First-principles data

La3InTe6 (No. 2) was studied in r²SCAN+rVV10, where its cell volume per atom equals 34.4 Å³/atom.